Simulation summary

Crystal	Space group	System	Method	Remark	Result
a-InZnO (In:Zn = 2:1)	-	O atom (bonded to 2 In and 1 Zn; to 2 In and 2 Zn without the defect; 3.03 Å from the defect) at interstitial H (charge -1; as a hydroxyl; nearest metals Zn at 2.4 Å, Zn at 2.7 Å, Zn at 2.7 Å, In at 2.8 Å and In at 2.9 Å)	HSE06 on r2SCAN geometries	such values missed their lab check; a learned potential made the glass; it may ionize in a larger cell; metals trap two of the electrons, and in HSE06 such forms are almost never as stable as charge +1; includes a lasting rearrangement of the glass	quadrupole coupling C_Q of ¹⁷O 5.44 MHz
a free-standing (001) film of 6 cation layers cut from polar orthorhombic (Pca21) Hf0.5Zr0.5O2	-	polar axis c, Hf and Zr in alternate planes, 1×2 cell, with 2 × (OH⁻ added on the positive face and H⁺ added on the negative face), doped with 1 Ca for Hf and 1 O vacancy per 53 Å² cell, dopants in the outermost cation layer at the polarization's positive face	PBEsol on r2SCAN+rVV10 geometries	not checked against measurements; includes a lasting rearrangement of the host	solution energy (taking up rock-salt CaO and giving off monoclinic HfO2) -0.615 eV per Ca
rutile GeO₂	P4₂/mnm	point defect Tc_Ge, charge -1, spin 1, about D2h symmetry	HSE06	-	net spin on all the Ge atoms 0.01 electrons; net spin on all the O atoms 0.36 electrons; net spin on all the Tc atoms 1.62 electrons
zinc-blende ZnSe	F-43m	Li on Zn's site next to Li on Zn's site, charge 0, atom: Se with 1 Se at 2.45 Å, 1 Li at 2.52 Å and 2 Zn at 2.52 Å, 2.5 Å from the defect	r2SCAN ΔSCF	such values missed their lab check, which had only other elements; less sure, as charge may have moved towards the hole	core-level Se 3d binding-energy shift (relative to the perfect crystal) 0.64 eV; final-state (screening) part of the Se 3d shift (relative to the perfect crystal) -0.28 eV
diamond (C)	-	(Ge_C–N_C) defect complex, in its lowest form at each charge	DD-r2SCAN	-	lowest principal value of the elastic dipole (positive if it expands the crystal) (charge 0) 25.2 eV; middle principal value of the elastic dipole (positive if it expands the crystal) (charge 0) 30.0 eV; highest principal value of the elastic dipole (positive if it expands the crystal) (charge 0) 53.0 eV
α-cristobalite SiO2(101) with 4.9 single silanols per nm²	-	O atom (in C3H8O3V; bonded to V; accepting an H bond from O) of the adsorbed product of the step O-VO(OiPr)2* + H2O → O-VO(OH)(OiPr)* + iPrOH (earlier: VO(OiPr)3 binds at O-H and loses OiPr as iPrOH), coverage 0.61 per nm²	PBEsol ΔSCF on r2SCAN+rVV10 geometries	its lab check passed, but had no case like this; the product may have lower forms	core-level O 1s binding energy (from the vacuum level of the adsorbate-free surface, calibrated to one measured line) 537.00 eV; core-level O 1s binding-energy shift (relative to the substrate's own line) -0.94 eV
h-BN	-	(B_N–Mg_B) defect complex, at the measured lattice, charge +1, atom: B with 2 N at 1.45 to 1.46 Å, 1.5 Å from the defect	HSE06 ΔSCF on r2SCAN geometries	such values missed their lab check, which had only other elements	core-level B 1s binding-energy shift (relative to the perfect crystal) -0.41 eV
As vacancy near the interface of In₀.₅Ga₀.₅As strained in-plane to the InP(001) lattice	-	9.6 Å into the In0.5Ga0.5As from interface 2, at a site bonded to 2 Ga + 2 In	HSE06	one site in one model; one charge is only metastable; not converged with the cell's size; this method missed its lab check; includes rebonding	vertical level above valence band of In0.5Ga0.5As (charge -1 to -2) 1.54 eV; relaxation energy after the vertical transition (charge -1 to -2) 0.38 eV; vertical level above valence band of In0.5Ga0.5As (charge -2 to -1) 0.66 eV; relaxation energy after the vertical transition (charge -2 to -1) 0.50 eV; mass-weighted displacement ΔQ between the charge states (-1/-2) 9.0 amu^½ Å
polar orthorhombic (Pca21) HfO₂ with Sr on 3.12% of the cation sites and Nb on 6.25% of the cation sites	-	stress-free, one quasi-random Hf29Nb2SrO64 cell, uniform polarization reversal with oxygen crossing the cation planes, through Pbcm	r2SCAN+rVV10	not checked against measurements	switching barrier 153.7 meV per formula unit; energy of the reversed state relative to the start, with the dopants left in place -1.0 meV per formula unit; spontaneous polarization (half the charge switched along c) 67.4 μC/cm²
Ge(100)-(2×1) with every dimer capped by one OH and one H, the OH groups aligned on one side of the row	-	Si atom (in Cl5Si2; bonded to 2 Cl and Si, and to O of the surface) of the adsorbed product of the step O-H* + Si2Cl6 → O-Si(SiCl3)Cl2* + HCl (SiCl3 = trichlorosilyl), coverage 0.78 per nm²	r2SCAN+rVV10	the product may have lower forms	shortest bond length Si-Cl 2.05 Å; longest bond length Si-Cl 2.06 Å; bond length Si-Si 2.32 Å; bond length Si-O (to the surface) 1.59 Å; height above the adsorbate-free surface's top heavy atom 1.1 Å
the gas-phase dissociation TiH(vinyl)3 → Ti(vinyl)3 + H	-	-	r2SCAN-D4//ωB97X-D3(BJ)	not checked against measurements	bond dissociation energy at 0 K 2.53 eV
gas-phase dissociative electron attachment e⁻ + AsH2(hmds) → AsH(hmds)⁻ + H	-	hmds: bis(trimethylsilyl)amido	PBE0-D3(BJ)//ωB97X-D3(BJ)	not checked against measurements	thermochemical threshold energy at 0 K 1.51 eV